Ir2GaAl (P4/mmm, #123) | DFT-r2SCAN | elastic Debye temperature θ_D 310.1 K
Cd4Zn2S3Se3 (P3m1, #156) | DFT-r2SCAN | elastic Debye temperature θ_D 220.7 K